r²SCAN gives trigonal yttrium scandium aluminum oxide (YScAl2O6) [P-3m1, No. 164] a volume of 11.0 A^3/atom.

r²SCAN predicts that T2 phase W5SiB2 has a volume of 12.6 A^3/atom.

r2SCAN+rVV10 gives tetragonal Zn2PI [I-42d, No. 122] a pressure dependence of the mean index of refraction d⟨n⟩/dP of 10.03 10⁻³ per GPa, a maximum stress-optic constant C of 30.1 per TPa, a maximum acousto-optic figure of merit M2 for longitudinal waves of 11.79 10⁻¹⁵ s³/kg and a maximum Brillouin figure of merit n⁷p²/(ρv) of 407.2 10⁻⁹ m² s/kg.

r2SCAN+rVV10 gives orthorhombic radium praseodymium copper sulfide (RaPrCuS3) [Cmcm, No. 63] a formation enthalpy of -1.91 eV/atom.

Boltzmann equation in r2SCAN+rVV10 predicts that PdSeS [P212121] (temperature: 300) has a r2SCAN BTE lattice thermal conductivity at room temperature, averaged over x, y and z of 12.96 W/mK, a smallest principal value of the lattice thermal conductivity tensor at room temperature from the Boltzmann transport equation with r²SCAN of 2.05 W/mK, a κL,max/κL,min at room temperature (r2SCAN, BTE) of 9.84, a r2SCAN Boltzmann-equation mean phonon linewidth relative to frequency at room temperature of 0.68 % and a Wigner coherence term as a fraction of the total lattice thermal conductivity at room temperature (r2SCAN, Boltzmann transport) of 0.54 %.

r2SCAN, from the optical spectrum predicts that Mg15Ti2O14NF4 [Pm] has a free-carrier plasma frequency ωp of 2.04 eV.

a hydrogen-like model (on r2SCAN+rVV10's band mass) gives La on Ba's site in BaHfTe3 [Pnma] (remark: a hydrogen-like estimate) a donor energy level below the bottom of the conduction band of 0.00 eV and a deepest defect level measured from the nearest band edge of 0.00 eV.

rev-vdW-DF2 gives tetragonal hafnium telluride (Hf3Te2) [I4/mmm, No. 139] a net magnetic moment μ of 0.00 μ_B/atom.